Simulation summary

Crystal, Symmetry, System, Functional, Remark, Result, observed
InSb, P4/nmm, -, PBE+D3(BJ), -, theoretical energy band gap 0.00 eV, "InSb (zincblende, F-43m): band gap = 0.17 eV (300 K)"
In2TeSe, P4/mmm, at 1.5 GPa, rev-vdW-DF2, "doubtful: the k-mesh, or the interpolation on it, may be too coarse", mean density of states in a window of roughly ±0.2 eV centred on EF 0.493 states/eV per atom; average electron speed at the Fermi level 6.872 10⁵ m/s, -
GeTi3O8, Pmmm, on the lattice of HfTi3O8, GGA-PBEsol, -, directionally averaged hole effective mass (harmonic mean) 2.053 m_0, -
NbSe2, -, sheet, WC, -, mean density of states in a window of roughly ±0.2 eV centred on EF 0.904 states/eV per atom, -
Ni4PtGe3, "Pm, monoclinic", -, GGA-PBE, doubtful: it includes the strain energy of another functional's geometry, formation energy from the elements -0.20 eV/atom, -
FeMgO2, "C2/m, monoclinic", -, revPBE, not the ground state, V/N 10.1 Å³ per atom, -
Sr2HfTiO6, "P4/mmm, tetragonal", -, GGA-PBEsol, -, cell parameter a 4.015 angstrom; c-axis length 7.962 angstrom; volumetric mass density 6.438 g/cm³; average nearest-neighbour interatomic distance 2.130 angstrom; minimum first-shell distance around Ti 1.913 angstrom; longest Ti–neighbour distance in the first coordination sphere 2.008 angstrom, -
Pb2SrIrO6, "Fm-3m, cubic", -, GGA-PBEsol, -, V/N 15.0 Å³ per atom, -